{"compound": "LaCuMo2O6", "space_group": "P4/mmm", "method": "HSEsol", "calculated band-gap energy [eV]": 0.00}